{"formula": "fluorinated monoclinic HfO2(001) surface with 7.6 bridging F atoms per nm²", "case": "surface Hf atom (bonded to 4 O and 2 F, and to N of the adsorbate; 0.9 Å below the adsorbate-free surface's top heavy atom; one of 2 alike) beside intact adsorbed HfCp(NMe2)3, adsorbed at a surface density of 0.95 × 10¹⁴ per cm²", "xc": "r2SCAN ΔSCF on r2SCAN+rVV10 geometries", "remark": "its lab check passed, but had no case like this; one of several forms of this termination; the surface is metastable, as it has a lower form; its calibration, in a metal, may not carry over; less sure for a transition metal in a compound", "binding energy Eb of the hafnium 4f7/2 level with respect to the vacuum level of the surface without adsorbates (calibrated to one measured line) [eV]": 22.51}